r²SCAN+U run on Ti11Ba2O24 [P1, triclinic] finished: net magnetic moment = 0.00 μB per atom
DFT (r2SCAN) run on Ru19Y5P12 [P-62m, hexagonal] finished: bulk modulus = 223 GPa